Calculated properties

At the r²SCAN+rVV10 level, a loss peak (mostly the O-H stretch of weakly hydrogen-bonded OH bonded to Si; the higher in wavenumber of 2 such) in the infrared difference spectrum (after less before, reacting groups only, field normal to the surface, 20 cm-1 line width) of the step O-H* + HfCp2Cl2 → O-Hf(C5H5)2Cl* + HCl on α-cristobalite SiO₂(101) with a single-silanol density of 4.9 nm⁻² (1.6 nm² surface cell) (remark: such values missed their lab check in r2SCAN+rVV10; the product may have lower forms) shows a harmonic vibrational frequency of 3772 cm⁻¹.